Task: estimate the r²SCAN+D3(BJ) result for Hf2TaSe4Te2 (P3m1, no. 156) (under uniaxial strain of +1% in the [1-100] direction, other dimensions fixed).
Answer: computed electronic band gap 0.0 eV

Task: estimate the HSE06 hybrid DFT result for WRh7 (Fm-3m, no. 225).
Answer: bulk modulus 308 GPa

Task: estimate the HSE06 hybrid DFT result for Ti8In (I4/mmm, no. 139) (remark: without LO-TO splitting).
Answer: top zone-centre optical mode 294 cm^-1

Q: What does DFT (PBEsol) give for YInCO (P63mc, no. 186) (remark: without LO-TO splitting)?
A: The top zone-centre optical mode is 562 cm^-1.

Q: What does PET-OMat-S+D3(BJ) (machine-learned potential) give for Al3PAsSb (C2221, no. 20) (remark: without LO-TO splitting)?
A: The top zone-centre optical mode is 426 cm^-1.

Q: What does DFT-LDA give for CuVO3 (Cmcm, no. 63) (remark: doubtful: it includes the strain energy of another functional's geometry)?
A: The ΔEf is -1.9 eV atom⁻¹.

Task: estimate the DFT (PBEsol) result for WO3 (Pbcn, no. 60) (+0.5% [100] uniaxial strain).
Answer: wavenumber of the lowest-lying optical phonon at the Brillouin zone centre (negative if imaginary) 24.07 cm^-1

Q: What does MACE-MPA-0 (machine-learned potential) give for Sn2PbSi5 (Cm, no. 8)?
A: The G_VRH is 22.82 GPa, the Young's modulus E in the Hill approximation is 60.77 GPa, the highest zone-center phonon frequency of the computed cell is 399.2 cm^-1, the mixing energy relative to Sn3Si5 and Pb3Si5 in the Cm structure is 3.059 meV/atom, the Hill-averaged Poisson ratio is 0.332 and the longitudinal wave speed cL in a polycrystal is 4.403 km s⁻¹.